Computed values

HfSTe (P3m1); PBE+D3(BJ); cell parameter a 3.737 Å; cell parameter along the c axis 6.230 Å; volumetric mass density 7.452 g/cm^3; mean NN distance 2.651 Å; mean interlayer distance 6.230 Å
cubic Li2PtSb (F-43m), neutral lithium-on-platinum antisite defect, periodic cell with 32 atoms; DFT (PBE); DOS within ~0.4 eV of E_F 0.281 states/eV per atom
trigonal Ga2AlAs3 (P3m1); HSE06 hybrid DFT; calculated energy band gap 1.36 eV
orthorhombic Pd2SiGe (Pmc2_1); BLYP; DOS within ~0.2 eV of E_F 0.242 states/eV per atom
monoclinic CoPdSi2 (001) surface (P2_1), 14.0 Å thick; DFT (PBE); work function Φ 4.83 eV
trigonal TiTaAlC (P-3m1), zinc incorporated on the aluminum sublattice, sublattice concentration 1/8; DFT (PBEsol); substitution energy E_sub 0.71 eV
CuAl3 (C2/m), (010) surface, 8.4 Å film; DFT (PBEsol); surface energy γ 1.11 J m⁻²
In2PAs (P-4m2), Cd substituting for In, 25% Cd; PBE+D3(BJ); calculated energy of the lowest unoccupied state relative to the highest occupied state 0.000 eV
ZnSiO3 (Ibam); DFT (PBEsol); cell parameter a 9.353 Å; cell parameter along the b axis 10.91 Å; cell parameter along the c axis 5.488 Å; volumetric mass density 3.355 g/cm^3; mean NN distance 1.689 Å; mean Zn–neighbor distance (4 nearest neighbors) 1.935 Å; vs observed: ZnSiO3 (amorphous): density = 3.86 g/cm³ (glass)
tetragonal YScInN3 (I4mm); HSE06 hybrid DFT; calculated E_g^dir 1.777 eV
MoWPt3Au3 (I4mm); DFT (PBE); volumetric mass density 18.29 g/cm^3; mean NN distance 2.786 Å; cell parameter a 5.633 Å; cell parameter along the c axis 16.66 Å; mean Mo–neighbor distance (12 nearest neighbors) 2.862 Å; mean W–neighbor distance (12 nearest neighbors) 2.859 Å
monoclinic In3Al2As5 (Cm), phosphorus incorporated on the arsenic sublattice (site 2 of 5), sublattice concentration 1/15; r2SCAN meta-GGA; cell parameter a 13.85 Å; cell parameter along the b axis 4.180 Å; cell parameter along the c axis 10.25 Å; average bond length at the dopant site (4 nearest neighbors) 2.515 Å; relative variation of the volume per atom -0.702 %
CdSe (P63/mmc), (11-20) surface, 8.1 Å film; DFT (PBEsol); ionization energy 5.93 eV; vs observed: CdSe (P63mc): ionisation energy = 6.65 eV
Pb6S5Se (P2/m); DFT (PBE); V/N 27.5 Å³ per atom
trigonal CaAl2Ge2 (11-20) surface (P-3m1), 6.3 Å thick; PBEsol+D3(BJ) (remark: doubtful); work function Φ 4.08 eV
Ru2PtNi (C2/m), (010) surface, 6.7 Å film; DFT (PBE); mean NN distance 2.537 Å; film thickness t from the outermost nuclear positions 5.299 Å; shortest interatomic distance 2.509 Å
fluorite-type SrF2; DFT (PBEsol); cell parameter a 5.764 Å; volumetric mass density 4.356 g/cm^3; mean NN distance 2.496 Å; shortest interatomic distance 2.496 Å; vs observed: a = 5.794 Å (fluorite type (C1)), density = 4.24 g/cm³ (theoretical full density)
trigonal WSSe (P-3m1), two-dimensional crystal, 1L; DFT-LDA; m_h* (harmonic average over directions) 0.456 m_0
Au (Fm-3m), (001) surface, 8.3 Å film; DFT (PBEsol); surface energy γ 1.19 J m⁻²; vs observed: Au (Fm-3m): mean surface energy = 1.4 J/m² (solid-vapor)
tetragonal SrBaRhO4 (I4mm); DFT (PBEsol); V/N 14.2 Å³ per atom
Cd4MgZn3Te8 (I-4m2); PET-OMAD-S+D3(BJ) (machine-learned potential); v_t (polycrystal) 1.677 km/s; Debye temperature from elastic constants 179.5 K
triclinic Al2TaNbN4O2 (P1), neutral missing oxygen atom (next to 1 Al and 1 Ta), 30-atom supercell, referenced to the pure elements; r2SCAN meta-GGA (remark: doubtful: it includes the strain energy of another functional's geometry); defect formation energy 6.21 eV
β-MnO2, neutral native oxygen interstitial, periodic cell with 24 atoms; DFT (PBEsol); DOS within ~0.4 eV of E_F 0.327 states/eV per atom; cell spin magnetic moment 0.004 μB; maximum spin magnetic moment on a single atom 2.071 μB
Ta3NbAs4P4 (Cm); DFT (PBEsol); volumetric mass density 8.800 g/cm^3; mean NN distance 2.514 Å; cell parameter a 9.108 Å; cell parameter along the b axis 3.313 Å; cell parameter along the c axis 13.35 Å; conventional unit-cell parameter β 96.92 °
rhombohedral Be2PI (R3m); r2SCAN+D3(BJ)-ATM; V/N 20.7 Å³ per atom
monoclinic SiGe (001) surface (C2/m), 20.1 Å film with H-terminated surfaces; r2SCAN meta-GGA; calculated E_g^dir 1.211 eV
tetragonal MgAl2S2Se2 (I4_1md), neutral missing aluminum atom, 28-atom supercell, referenced to the pure elements; r2SCAN meta-GGA (remark: doubtful: it includes the strain energy of another functional's geometry); defect formation energy 5.85 eV
cubic TaNb3 (Fm-3m); MACE-MPA-0 (machine-learned potential); maximum zone-centre vibrational frequency of the computational cell 200.3 1/cm; ΔE_mix vs. Im-3m Nb and Im-3m Ta 0.883 meV/atom
monoclinic SnGeSb4S8 (Cm); rev-vdW-DF2; V/N 23.9 Å³ per atom
hexagonal IrCuAl2 (P6_3mc); DFT (PBE) (remark: doubtful: it includes the strain energy of another functional's geometry); formation energy from the elements -0.50 eV per atom
orthorhombic WMo3S8 (Pmm2), selenium incorporated on the sulfur sublattice (site 1 of 4), sublattice concentration 1/16; PBE+D3(BJ); substitution energy E_sub 0.55 eV
hexagonal WSi2 (P6222), (0001) surface, 8.8 Å film; DFT (PBEsol); surface energy γ 2.21 J m⁻²